Simulation summary

According to linear response in r2SCAN, Ti3Nb2CN4 (space group P-3m1, no. 164) has an electron-phonon coupling λ of 0.52.